First-principles data

ordered GaP0.75Sb0.25 (space group R3m) by DFT-r2SCAN → formation energy -0.39 eV per atom
Cu1 Ir1 Pt2 (space group Pmmm) by optB88-vdW → formation energy 0.01 eV per atom
Ag1 Au2 Ge1 Sr1 (space group Imm2) by DFT-r2SCAN → formation energy -0.46 eV per atom
Ga1 Mg1 Ni2 (space group P4/mmm) by WC → formation energy -0.33 eV per atom
Ga5 In2 N6 Sb1 (space group R3m) by DFT-HSE06 → formation energy -0.17 eV per atom
Cd1 Cu2 O4 Si1 (space group C2/m) by SevenNet-l3i5 (machine-learned potential) → formation energy -1.32 eV per atom
N6 Nb1 Ta5 (space group I4/mmm) by DFT-r2SCAN → formation energy -0.82 eV per atom
LaIn2HgSi (space group I4mm) by PET-OMat-S (machine-learned potential) → formation energy -0.24 eV per atom
La2PdSi (space group Amm2) by DFT-PBEsol → formation energy -0.75 eV per atom
Mg2Sc2Cu3Zn (space group P-4m2) by DFT (LDA) → formation energy -0.22 eV per atom
Ta3NbCr2 (space group P4/mmm) by DFT-PBEsol → formation energy 0.01 eV per atom
Ag1 La1 Zn2 (space group Fm-3m) by rSCAN → formation energy -0.25 eV per atom